DFT results

Ba2 N4 Ti1 Zr1 (P4mm) was studied in r2SCAN+SOC, where its enthalpy of formation equals -1.53 eV atom⁻¹. Ag2 In1 Y1 (Fm$\bar{3}$m) was studied in r2SCAN meta-GGA, where its enthalpy of formation equals -0.42 eV atom⁻¹. Ca2 I6 Sn1 (C2/m) was studied in r2SCAN+rVV10, where its enthalpy of formation equals -1.68 eV atom⁻¹. Al2 C1 Ti6 (Fm$\bar{3}$m) was studied in r2SCAN+D3(BJ), where its enthalpy of formation equals -0.48 eV atom⁻¹.